When Ti<sub>3</sub>C<sub>2</sub>V in P6<sub>3</sub>/mmc, no. 194 is calculated with r2SCAN, the density is 4.905 g/cm3, the mean nearest-neighbour (NN) spacing is 2.227 Å, the unit cell dimension a is 3.002 Å, the c is 18.96 Å and the V-site bond length averaged over the 6 nearest neighbours is 2.877 Å. We ran HSE06 on VZn<sub>3</sub> in Fm-3m, no. 225 and found that its E<sub>f</sub> is -0.06 eV atom⁻¹.